Computed values

crystal; symmetry; case; functional; remark; surface formation energy [J/m^2]
tetragonal CuPt (001) surface; No. 141; slab thickness = 15.2 Å; PET-OMat-S (machine-learned potential); -; 1.76
tetragonal Co7Mn3 (101) surface; No. 123; slab thickness = 4.8 Å; HSE06; "not the ground state; doubtful: it includes the strain energy of another functional's geometry"; 1.80
CaRhAsF; P4/nmm; (101) surface, 10.8 Å film; HSE06; doubtful: it includes the strain energy of another functional's geometry; 0.67
orthorhombic Cd3Hg2SeTe4 (100) surface; No. 44; slab thickness = 4.6 Å; r²SCAN; -; 0.19
orthorhombic Al5Cu (110) surface; No. 47; slab thickness = 6.7 Å; EAM (force field); -; 0.95
tetragonal Co4Hf5Pd (101) surface; No. 123; slab thickness = 9.2 Å; r²SCAN; -; 2.46
YCu2Si2; I4/mmm; (100) surface, 3.9 Å film; r2SCAN+SOC; -; 1.70
orthorhombic Nb4Pt (100) surface; No. 69; slab thickness = 3.4 Å; WC; doubtful: it includes the strain energy of another functional's geometry; 2.75
tetragonal Pt5WZn4 (101) surface; No. 123; slab thickness = 5.5 Å; r²SCAN; -; 1.67
Sc2PdCu2; I4/mmm; (110) surface, 11.6 Å film; HSE06; doubtful: it includes the strain energy of another functional's geometry; 1.31
Nb4W3Mo4; C2/m; (110) surface, 8.9 Å film; PET-OMAD-S (machine-learned potential); -; 3.02
monoclinic Ge2Sc2Te5 (010) surface; No. 8; slab thickness = 8.8 Å; PET-MAD-S 1.6 (machine-learned potential); -; 0.26
monoclinic S2Zr (100) surface; No. 11; slab thickness = 19.2 Å; r²SCAN; -; 0.24
tetragonal MoTa4W5 (110) surface; No. 123; slab thickness = 9.0 Å; HSE06; doubtful: it includes the strain energy of another functional's geometry; 3.30
orthorhombic In3MgSn2 (010) surface; No. 65; slab thickness = 21.4 Å; optB88-vdW; doubtful: it includes the strain energy of another functional's geometry; 0.43
hexagonal Ag3Al2Au3 (10-10) surface; No. 189; slab thickness = 18.8 Å; LDA; doubtful: it includes the strain energy of another functional's geometry; 1.57
tetragonal MoO6V2 (100) surface; No. 136; slab thickness = 9.3 Å; MACE-MPA-0 (machine-learned potential); -; 0.88
rhombohedral AlS2Sn (11-20) surface; No. 166; slab thickness = 5.2 Å; HISS; doubtful: it includes the strain energy of another functional's geometry; 0.66
cubic CoGeSn (110) surface; No. 216; slab thickness = 14.5 Å; HSEsol; doubtful: it includes the strain energy of another functional's geometry; 1.27
cubic In2NTi6 (111) surface; No. 225; slab thickness = 19.1 Å; PBEsol; -; 1.87
monoclinic SSe3Zn4 (010) surface; No. 8; slab thickness = 3.9 Å; BEEF-vdW; doubtful: it includes the strain energy of another functional's geometry; 0.30
ScHfCu; I4mm; (110) surface, 11.1 Å film; r2SCAN+SOC; doubtful: it includes the strain energy of another functional's geometry; 1.46
tetragonal AlRu2Ti (110) surface; No. 123; slab thickness = 8.5 Å; r²SCAN; -; 2.59
NaICl2; P63/mmc; (10-10) surface, 7.6 Å film; LDA; doubtful: it includes the strain energy of another functional's geometry; 0.17